First-principles data

When Ca2ScPd3As4 (P-4m2) is calculated with optB86b-vdW, the density of states within about 0.4 eV of the Fermi level is 0.386 states/eV per atom.